{"compound": "Sr4Te3O", "space_group": "Pm-3m", "method": "DFT (LDA)", "remark": "doubtful: the cell and its end members may not have kept one structure", "enthalpy of mixing ΔH_mix from the Fm-3m end members SrO and SrTe [meV/atom]": 384.3}